Task: estimate the PET-MAD-S 1.6 (machine-learned potential) result for Sc5Ga3N8 (R-3m).
Answer: E_form -1.5 eV atom⁻¹